compound; space group; method; formation enthalpy [eV atom⁻¹]
Hg3ZnSe4; I-42m; r²SCAN+rVV10; -0.37
MgPt2Ge; Cmcm, no. 63; DFT-r2SCAN; -0.66